DFT results

According to MS-B86bl, Cs2WI6 [#225] has a formation energy of -0.7 eV per atom.
According to v2-sregTM, YPd4Cu2Si [#166] ((0001) biaxial strain, ε∥ = +1.5%, ε⊥ = 0) has a calculated band gap of 0.0 eV.
According to r²SCAN, Hf4TiAl3 [#69] ((001) biaxial strain, ε = +1.5%) has a volume of 19 Å³ per atom.
At the HSE06 level, CoMn [#123] (remark: doubtful) shows a Poisson's ratio (Hill average) of 0.215, a longitudinal speed of sound in a polycrystal of 5.102 km/s, a transverse speed of sound in a polycrystal of 3.075 km/s and an elastic Debye temperature of 419.1 K.
At the PBEsol level, SrMgSn2Se4 [#65] ((100) biaxial strain, ε = +3%) shows an energy relative to the unstrained cell of 13.93 meV/atom and a mean in-plane stress, positive in tension of 2.768 GPa.
According to r²SCAN, TaAu5 [#123] has a formation energy of -0.1 eV per atom.
At the vdW-DF-cx level, Ta3ReS6Se2 [#44] ((010) biaxial strain, ε = +3%) shows a density of states within about 0.4 eV of the Fermi level of 0.407 states/eV per atom.
At the HSE06 level, Ba3Mn2O7 [#44] shows a calculated band gap of 1.3 eV.